First-principles data

## BiRuSc2O6 in R3
DFT (PBE) results
volume: 12.8 Å³/atom

## monoclinic ordered Sn0.5GeSi1.5N4 in Pm
PET-MAD-S 1.6 (machine-learned potential) results
lowest Γ-point phonon frequency excluding acoustic modes (imaginary reported as negative): 90.26 cm-1

## trigonal TiO2 in P3_121
DFT (PBE) results
conduction-band effective mass: 1.19 m0
observed: TiO2 (anatase, I41/amd): electron mass 1 m_e (smallest effective mass, slightly oxygen-deficient)

## cubic CaMn2Se4 in Fd-3m
DFT (PBE) results
formation energy: -0.73 eV atom⁻¹

## monoclinic MoSnS3Se in Pm
r2SCAN+rVV10 results
mass per unit volume: 4.912 g/cc
mean NN distance: 2.467 Å
cell length a: 6.502 Å
lattice parameter b: 3.395 Å
unit-cell edge length c: 6.541 Å
interaxial angle β in the conventional cell: 114.1 deg

## orthorhombic In2GaP2As in Imm2, -0.75% biaxial strain parallel to (001)
PET-MAD-S 1.6+D3(BJ) (machine-learned potential) results
total energy per atom referenced to zero strain: 0.792 meV/atom
⟨σ_∥⟩ (tension positive): -0.704 GPa

## rhombohedral ordered HgSe0.4Te0.6 in R3m, +2% biaxial strain parallel to (001)
r2SCAN meta-GGA results
total energy per atom referenced to zero strain: 6.170 meV/atom
⟨σ_∥⟩ (tension positive): 1.451 GPa

## orthorhombic Nb3HfO8 in C222, same cell size and shape as Nb3VO8
DFT (PBEsol) results
mean NN distance: 1.968 Å
mean distance between the hafnium site and the 6 closest atoms: 2.037 Å

## trigonal ordered ZnS0.5Se0.5 in P3m1, uniaxial [0001] strain of +1%
PW91 results
hole effective mass (harmonic mean over directions): 0.354 m0

## trigonal ordered GaTe0.5Se0.25S0.25 in P3m1
PET-OMAD-S+D3(BJ) (machine-learned potential) results
lowest Γ-point phonon frequency excluding acoustic modes (imaginary reported as negative): 23.41 cm-1

## tetragonal Rb2HCl in P4/mbm
DFT (PBEsol) results
theoretical E_g (direct): 3.290 eV

## rhombohedral BaTiO3 in R3m, ε = +1.6% along [0001], all other strain components zero
GW (G0W0@LDA) results
theoretical energy band gap: 4.17 eV
observed: unstrained BaTiO3 (perovskite, P4mm): band gap 3.3 eV (approximate)